- gas-phase dissociative ionization e⁻ + MgEt2 → MgEt + C2H5⁺ + 2 e⁻: r²SCAN-D4//ωB97X-D3(BJ) (remark: not checked against measurements) thermodynamic threshold energy at 0 K 10.31 eV
- gas-phase dissociative electron attachment e⁻ + InMe2(OAc) → InMe2 + OAc⁻: ωB97M-V//ωB97X-D3(BJ) (remark: not checked against measurements) thermodynamic threshold energy at 0 K 1.43 eV